Computed values

Task: estimate the HSE06 hybrid DFT result for AgH₂OCl (space group Pmma, No. 51).
Answer: calculated E_g (direct) 2.949 eV and median energy of optical excitations 10.36 eV

Task: estimate the HSE06 hybrid DFT result for ordered Sr₂Mg₀.₅Zn₀.₅Sb₂ (space group Cm, No. 8).
Answer: calculated E_g (direct) 1.315 eV